DFT results

| compound | space group | system | functional | donor level below the CBM [eV] | energy separation between the deepest defect level and the nearest band edge [eV] |
|---|---|---|---|---|---|
| ordered Hg0.2Zn0.8Se | I-4 | vacant selenium site | r2SCAN+rVV10, against HSE06's band edges | 1.26 | 0.58 |